First-principles data

When one impact of a neutral 14.3 eV Xe atom on bare (111) face of Pt (incidence angle 45° from the surface normal, impact parameters 0.94 and 1.90 Å to two top-layer Pt atoms, slab at 0 K, depth measured from the topmost host atom, positive inward) is calculated with r2SCAN molecular dynamics (remark: one trajectory, not a mean), the instantaneous projectile kinetic energy (t = 90.4 fs) is 9.26 eV, the instantaneous projectile kinetic energy (t = 101.5 fs) is 6.70 eV, the instantaneous projectile kinetic energy (t = 130.6 fs) is 7.13 eV, the instantaneous projectile kinetic energy (t = 170.1 fs) is 7.60 eV, the instantaneous projectile kinetic energy (t = 228.3 fs) is 7.63 eV and the instantaneous projectile kinetic energy (t = 267.2 fs) is 7.57 eV.

We ran r2SCAN molecular dynamics on one impact of a neutral 15 eV He atom on bare (100) face of W (normally incident, aimed 1.18 Å from a top-layer W atom and 1.37 Å from one 1.5 Å deep, substrate temperature 0 K, depths relative to the highest substrate atom, negative above it) (remark: one trajectory, not a mean) and found that its instantaneous projectile kinetic energy (t = 0.5 fs) is 14.95 eV, its instantaneous projectile kinetic energy (t = 2.9 fs) is 14.87 eV, its instantaneous projectile kinetic energy (t = 5.3 fs) is 14.65 eV, its instantaneous projectile kinetic energy (t = 7.8 fs) is 13.98 eV, its instantaneous projectile kinetic energy (t = 10.4 fs) is 10.76 eV and its instantaneous projectile kinetic energy (t = 13.4 fs) is 10.15 eV.

When one impact of a neutral 12 eV He atom on bare Si(100), with buckled dimers (p(2×2)) (incident along the normal, aimed at a point 0.1 Å from the middle of the widest gap between the top atoms, on a line that passes 2.00 Å from Si 1.4 Å below the top and 0.10 Å from Si 2.7 Å below the top, slab at 0 K, depths below the host's highest atom, negative above it) is calculated with r2SCAN molecular dynamics (remark: one trajectory, not a mean), the instantaneous projectile kinetic energy (t = 0.5 fs) is 11.93 eV, the instantaneous projectile kinetic energy (t = 3.3 fs) is 11.72 eV, the instantaneous projectile kinetic energy (t = 6 fs) is 10.79 eV, the instantaneous projectile kinetic energy (t = 9 fs) is 7.89 eV, the instantaneous projectile kinetic energy (t = 13.5 fs) is 0.25 eV and the instantaneous projectile kinetic energy (t = 14.9 fs) is 1.18 eV.

We ran r2SCAN molecular dynamics on one impact of a neutral 25 eV Ar atom on HfO<sub>2</sub>(-111) (monoclinic, fluorinated, 18.3 F/nm²) (normal incidence, impact parameters 1.14 Å to F (1.0 Å above the surface) and 1.30 Å to Hf (0.5 Å below), slab at 0 K, depth measured from the topmost host atom, positive inward) (remark: one trajectory, not a mean) and found that its instantaneous projectile kinetic energy (t = 1.2 fs) is 25.02 eV, its instantaneous projectile kinetic energy (t = 7.1 fs) is 24.91 eV, its instantaneous projectile kinetic energy (t = 13.1 fs) is 23.71 eV, its instantaneous projectile kinetic energy (t = 19.4 fs) is 18.53 eV, its instantaneous projectile kinetic energy (t = 20.7 fs) is 17.17 eV and its instantaneous projectile kinetic energy (t = 26.8 fs) is 13.28 eV.